Simulation summary

Crystal  Space group  Case  Method  Remark  Mean work function φ (upper and lower surfaces) [eV]
TiSi2  Fddd  freestanding 1.7-nm-thick (001)-oriented thin film, with a the shortest axis and c the longest, 8 atomic layers, with 5.1 H atoms/nm² adsorbed in an ordered layer on the top face  RPBE on rescaled r²SCAN geometries  this method missed its lab check on elements' work functions  3.66